DFT results

Task: estimate the DFT-PBEsol result for Hf2GaN in #160 (at p = 7.5 GPa).
Answer: in-plane ρλ product 13.56 10⁻¹⁶ Ω m² and ρλ along the c-axis 21.69 10⁻¹⁶ Ω m²

Task: estimate the PBEsol+SOC result for Ce2N2Se in #164.
Answer: lowest optical phonon frequency at Γ (imaginary shown as negative) 121.1 cm⁻¹

Q: What does PET-OMat-S (machine-learned potential) give for ordered InP0.6As0.4 in #119 (remark: without LO-TO splitting)?
A: The highest Γ-point phonon frequency is 305 cm⁻¹.

Task: estimate the PBEsol+DMFT result for BVO4 in #141.
Answer: max. long-lived d moment (PM state) 0.000 Bohr magnetons and largest unscreened (instantaneous) d-shell local moment 1.464 Bohr magnetons

Q: What does r²SCAN+D3(BJ) give for SiCl4 in I-42m (remark: without LO-TO splitting)?
A: The highest Γ-point phonon frequency is 593 cm⁻¹.

Task: estimate the r²SCAN-L result for hexagonal diamond Sn in #194.
Answer: density of states within about 0.2 eV of the Fermi energy 0.037 states/eV per atom

Q: What does hybrid DFT (HSE06) give for RhPd in #166?
A: The cell volume per atom is 14.1 A^3/atom.

Task: estimate the hybrid DFT (HSE06) result for Ba2CdO3 in #71.
Answer: calculated bandgap 2.92 eV

Task: estimate the DD-r²SCANH result for ordered Sc0.25In0.5Ga0.25N in #12.
Answer: calculated bandgap 1.93 eV

Task: estimate the DFT (r2SCAN) result for In4Sn in C2/m (+1.5% biaxial strain in the (001) plane).
Answer: relative change in the (001) interplanar spacing -1.025 %

Task: estimate the r²SCAN+D3(BJ)-ATM result for Ba2Ta2O7 in #74 ([001]–[010] shear strain: +3.6%).
Answer: lowest optical phonon frequency at Γ (imaginary shown as negative) -74.36 cm⁻¹, ⟨ε_∞⟩ 4.547 and n_avg (long-wavelength limit, mean over directions) 2.132

Task: estimate the rVV10 result for ZrTiSnS6 in #156 (remark: doubtful: two programs disagree under rVV10).
Answer: lowest optical phonon frequency at Γ (imaginary shown as negative) -51.14 cm⁻¹

Q: What does PET-OMat-S (machine-learned potential) give for TiCr3Al2 in #123?
A: The formation energy per atom is -0.01 eV/atom.

Q: What does DFT-PBEsol give for CdPbAs2 in #115?
A: The C13 is 42.08 GPa, the C33 is 62.67 GPa, the C44 is 24.46 GPa, the Poisson's ratio (Hill) is 0.341, the speed of sound (longitudinal, polycrystalline) is 3.325 km s⁻¹ and the speed of sound (shear waves, polycrystal) is 1.632 km s⁻¹.

Task: estimate the hybrid DFT (HSE06) result for ordered SrS0.5Te0.5 in #123.
Answer: lowest optical phonon frequency at Γ (imaginary shown as negative) 52.46 cm⁻¹

Task: estimate the PET-OMat-S (machine-learned potential) result for LaTi2Ga4 in #139.
Answer: bulk modulus B_0 82 GPa

Q: What does SCAN+rVV10 give for MgAg2SiS4 in #121 (at p = 1 GPa)?
A: The cell volume per atom is 20.9 A^3/atom.

Task: estimate the vdW-DF3-opt1 result for LaNi4Sn in #65.
Answer: density of states within about 0.2 eV of the Fermi energy 0.750 states/eV per atom

Q: What does hybrid DFT (HSE06) give for Si in #11 (at p = 2 GPa)?
A: The calculated E_g (direct) is 0.797 eV.
Experiment gives Si (Fd-3m) at ambient pressure a smallest direct gap of 3.4 eV (300 K).

Task: estimate the rSCAN result for TaMo3Se7Te in #156 (at p = 1.5 GPa).
Answer: density of states within about 0.4 eV of the Fermi energy 0.219 states/eV per atom

Q: What does hybrid DFT (HSE06) give for CuIn3P2Se2 in P-4m2?
A: The calculated E_g (direct) is 0.868 eV and the direction-averaged hole mass m_h (harmonic mean) is 0.266 m0.

Q: What does HSE06+D3(BJ) give for InSbTe2Se in P21/m?
A: The cell volume per atom is 31.0 A^3/atom.

Task: estimate the DFT (r2SCAN) result for SrAg2Zn in #166.
Answer: phonon contribution to the basal-plane electrical resistivity at room temperature 9.755 μΩ-cm, phonon-limited electrical resistivity ρ_c at room temperature 40.44 μΩ-cm, electron-phonon coupling strength λ 0.453 and electron MFP at room temperature 9.998 nm

Task: estimate the PET-OMAD-S (machine-learned potential) result for CuGaSiSe4 in I-4.
Answer: C44 39.15 GPa, Poisson's ratio (Hill) 0.246, speed of sound (longitudinal, polycrystalline) 3.987 km s⁻¹, speed of sound (shear waves, polycrystal) 2.314 km s⁻¹ and elastic-constant Debye temperature T_D 270.5 K

Q: What does hybrid DFT (HSE06) give for Al2S3 in #148?
A: The calculated E_g (direct) is 3.389 eV.
As measured, Al2S3 (P61) has a band gap of 4.1 eV.

Q: What does DFT (r2SCAN) give for spinel MgV2O4 in #227 (uniaxial strain ∥ [001]: -0.8%) (remark: not the ground state)?
A: The ρ is 4.277 g/cc, the average nearest-neighbor distance is 1.974 Å, the min. O–1NN distance is 1.958 Å, the maximum first-shell O–neighbour separation r_max is 2.022 Å and the mean lateral strain ε_lat is 0.400 %.
In experiments on unstrained MgV2O4 (magnesiocoulsonite, Fd-3m), the density is 4.31 g/cm³.

Task: estimate the DFT-PBEsol result for Cu3Au-type Pt3Sn (+1% (111) biaxial strain) (remark: without LO-TO splitting).
Answer: highest Γ-point phonon frequency 173 cm⁻¹

Q: What does r²SCAN+D3(BJ) give for InGaI6 in C2?
A: The ⟨d_NN⟩ (I site, 2-fold coordination) is 2.859 Å.

Q: What does hybrid DFT (HSE06) give for VMoPd in #129?
A: The calculated bandgap is 0.00 eV.

Task: estimate the r²SCAN+rVV10 result for Mg6Hf2ZrIn3 in #12 (at p = 2 GPa).
Answer: cell volume per atom 20.4 A^3/atom

Q: What does HSE12 give for ordered Rb0.5Na0.5LiTe in #99?
A: The calculated bandgap is 2.89 eV.

Task: estimate the DFT (r2SCAN) result for Sc3InN4 in Pmmm (+1.2% biaxial strain in the (010) plane).
Answer: maximum first-shell Sc–neighbour separation r_max 2.309 Å and relative change in the (010) interplanar spacing -0.823 %